β-Ga<sub>2</sub>O<sub>3</sub>, pair made of beryllium on the gallium site and hafnium on the gallium site, net charge 0, Ga site (CN = 6) + Ga site (CN = 4), symmetry C1; DFT (r2SCAN); mean distance from Be to 2 O neighbours (for the defect's Be) 1.650 Å; net spin moment 0 μB